4H-silicon carbide in P6_3mc, #186, Be-for-C substitution (Be(C)), 4H polytype, charge -1, spin 1/2, on the quasi-cubic site of C, about Cs symmetry, nucleus: Si with 3 C at 1.90 to 1.91 Å and 1 Be at 1.97 Å, 1.97 Å from the atom with the most spin, mean of 2 alike by DD-PBE0 on HSE06 geometries => N↑ − N↓ in the atom's Voronoi cell 0.006 electrons
zinc-blende gallium(III) phosphide in F-43m, #216, Cu-for-Ga substitution (Cu(Ga)), charge -1, spin 1/2, about C1 symmetry, nucleus: Ga with 4 P at 2.36 to 2.38 Å, 3.75 Å from the atom with the most spin, mean of 2 alike by PBEsol on HSE06 geometries => N↑ − N↓ in the atom's Voronoi cell 0.017 electrons
zinc-blende gallium(III) arsenide, W interstitial (W(i)), charge +2, spin 1, about C3v symmetry, nucleus: W with 4 Ga at 2.56 to 2.69 Å and 6 As at 2.78 to 2.85 Å, part of the defect and with the most spin by PBEsol on HSE06 geometries => N↑ − N↓ in the atom's Voronoi cell 1.181 electrons
cubic yttrium(III) oxide, Si-for-Y substitution adjacent to a Ge-for-Y substitution (Si(Y)–Ge(Y)), charge +1, spin 1/2, on the Y site with 6 O at a mean 2.28 Å and the Y site with 6 O at a mean 2.28 Å, about C1 symmetry, nucleus: Y with 6 O at 2.25 to 2.37 Å, 3.79 Å from the atom with the most spin by PBEsol on HSE06 geometries (remark: this charge is never the stable one) => N↑ − N↓ in the atom's Voronoi cell 0.008 electrons
silicon-I, Te at a substitutional site adjacent to B at a substitutional site (Te(Si)–B(Si)), charge 0, spin 1/2, about Cs symmetry, nucleus: Te with 1 B at 2.40 Å and 3 Si at 2.64 to 2.66 Å, part of the defect, 2.66 Å from the atom with the most spin by HSE06 hybrid DFT (remark: the cell is far too small for this state; sensitive to the k-mesh) => N↑ − N↓ in the atom's Voronoi cell 0.015 electrons, local s-channel spin population (PAW-sphere projection) 0.038 electrons, spin-up minus spin-down p occupation in the atom's PAW sphere -0.018 electrons, d-projected spin magnetization within the atom's PAW sphere 0.001 electrons
wurtzite GaN in P63mc, Ge on Ga's site next to Mn on Ga's site, charge +1, spin 2, about C1 symmetry, nucleus: Mn with 4 N at 1.92 to 2.08 Å, part of the defect and with the most spin by HSE06 hybrid DFT => N↑ − N↓ in the atom's Voronoi cell 3.836 electrons, local s-channel spin population (PAW-sphere projection) 0.027 electrons, spin-up minus spin-down p occupation in the atom's PAW sphere 0.049 electrons, d-projected spin magnetization within the atom's PAW sphere 3.668 electrons
low quartz (silicon dioxide), Sn-for-Si substitution adjacent to a Hf-for-Si substitution (Sn(Si)–Hf(Si)), charge +1, spin 1/2, about C1 symmetry, nucleus: Si with 4 O at 1.59 to 1.63 Å, 3.71 Å from the atom with the most spin, mean of 2 alike by PBEsol on HSE06 geometries => N↑ − N↓ in the atom's Voronoi cell 0.000 electrons
hafnium orthosilicate in I4_1/amd, #141, P-for-Si substitution adjacent to a La-for-Hf substitution (P(Si)–La(Hf)), charge +1, spin 1/2, about C2v symmetry, nucleus: La with 8 O at 2.29 to 2.49 Å, part of the defect, 2.43 Å from the atom with the most spin by HSE06 hybrid DFT => N↑ − N↓ in the atom's Voronoi cell 0.028 electrons, local s-channel spin population (PAW-sphere projection) 0.003 electrons, spin-up minus spin-down p occupation in the atom's PAW sphere 0.041 electrons, d-projected spin magnetization within the atom's PAW sphere -0.013 electrons
rutile TiO2 in P42/mnm, Ag on Ti's site, charge -2, spin 1/2, about C2h symmetry, nucleus: Ti with 6 O at 1.85 to 2.00 Å, 3.58 Å from the atom with the most spin, mean of 4 alike by DD-PBE0 on HSE06 geometries => N↑ − N↓ in the atom's Voronoi cell 0.008 electrons
zinc-blende SiGe in F-43m, Co on Si's site, an ordered alloy, charge -2, spin 3/2, about Td symmetry, nucleus: Ge with 1 Co at 2.36 Å and 3 Si at 2.39 Å, 2.36 Å from the atom with the most spin, mean of 4 alike by HSE06 hybrid DFT => N↑ − N↓ in the atom's Voronoi cell 0.033 electrons, local s-channel spin population (PAW-sphere projection) 0.003 electrons, spin-up minus spin-down p occupation in the atom's PAW sphere -0.007 electrons, d-projected spin magnetization within the atom's PAW sphere 0.005 electrons
monoclinic gallia, Os-for-Ga substitution (Os(Ga)), charge +2, spin 3/2, on the Ga site with 6 O at a mean 2.00 Å, about Cs symmetry, nucleus: Os with 6 O at 1.92 to 2.00 Å, part of the defect and with the most spin by DD-PBE0 on HSE06 geometries => N↑ − N↓ in the atom's Voronoi cell 2.104 electrons
monoclinic HfO2 in P21/c, Nb on Hf's site next to Y on Hf's site, charge +1, spin 1/2, about C1 symmetry, nucleus: Hf with 7 O at 2.03 to 2.29 Å, 2.14 Å from the atom with the most spin by HSE06 hybrid DFT => N↑ − N↓ in the atom's Voronoi cell -0.014 electrons, local s-channel spin population (PAW-sphere projection) -0.001 electrons, spin-up minus spin-down p occupation in the atom's PAW sphere -0.001 electrons, d-projected spin magnetization within the atom's PAW sphere -0.014 electrons
diamond (carbon), C self-interstitial adjacent to S at a substitutional site (C(i)–S(C)), charge +1, spin 1/2, about C1 symmetry, nucleus: C with 4 C at 1.47 to 1.60 Å, 2.16 Å from the atom with the most spin by r2SCAN on HSE06 geometries => N↑ − N↓ in the atom's Voronoi cell 0.044 electrons
monoclinic zirconium oxide, O self-interstitial adjacent to a Hf-for-Zr substitution (O(i)–Hf(Zr)), charge +1, spin 1/2, about C1 symmetry, nucleus: O with 1 O at 1.37 Å, 2 Zr at 2.19 to 2.58 Å and 1 Hf at 2.81 Å, part of the defect and with the most spin by r2SCAN on HSE06 geometries (remark: this charge is never the stable one) => N↑ − N↓ in the atom's Voronoi cell 0.503 electrons
HZO in Pc, #7, Pt-for-Hf substitution (Pt(Hf)), polar orthorhombic phase, Hf and Zr in alternate (001) planes, charge +1, spin 1/2, about C1 symmetry, nucleus: Hf with 7 O at 2.01 to 2.43 Å, 2.43 Å from the atom with the most spin by r2SCAN on HSE06 geometries => N↑ − N↓ in the atom's Voronoi cell -0.004 electrons
wurtzite AlN in P63mc, Ta on Al's site, charge +1, spin 1/2, about Cs symmetry, nucleus: Al with 4 N at 1.87 to 1.91 Å, 3.03 Å from the atom with the most spin by r2SCAN on HSE06 geometries => N↑ − N↓ in the atom's Voronoi cell 0.011 electrons